Within DFT-HSE06, phi-AgIn2 in I4/mcm (P = 2 GPa) (remark: without LO-TO splitting) is found to have an ω_max(Γ) of 189 1/cm.
rhombohedral In3Al2N2P3 in R3m (+2.4% uniaxial strain parallel to [1-100]) was studied in TM, where its strain-induced change in total energy equals 3.275 meV per atom and its longitudinal stress in uniaxial tension (+) or compression (−) equals 2.541 GPa.
rhombohedral Pb3ZnS2Se2 in R3m was studied in HISS, where its computed energy band gap equals 1.2 eV.
tetragonal Ag2CuAl in P4mm was studied in PET-MAD-S 1.6 (machine-learned potential) (remark: doubtful: it relaxed to a cell whose proportions differ from the given one's by over 8%), where its VRH shear modulus G equals 32.70 GPa, its isotropic Young's modulus in the Voigt–Reuss–Hill (VRH) scheme equals 88.22 GPa, its C11 equals 140.7 GPa, its C12 equals 70.34 GPa, its C13 equals 91.70 GPa and its C33 equals 98.03 GPa.
tetragonal Ti3Zn2Ga in P4/mmm ((001) plane strained biaxially by -1.5%) was studied in DFT-HSE06, where its density of states within about 0.2 eV of the Fermi energy equals 0.684 states/eV per atom, its strain-induced change in total energy equals 4.129 meV per atom and its average in-plane normal stress (+ tensile, − compressive) equals -3.031 GPa.
trigonal Rb2KCl3 in P-3m1 was studied in HLE16 (remark: doubtful), where its m_h* (harmonic average over directions) equals 3.270 m_e.
Within DFT-r2SCAN, MgLu2Ag in Fm-3m (remark: doubtful: two programs disagree under PBEsol) is found to have an electron-phonon interaction constant lambda of 0.420.
orthorhombic Ag2CdGeSe2Te2 in Fmm2 was studied in DFT-HSE06, where its computed smallest valence-to-conduction band gap at the same k-point equals 0.472 eV.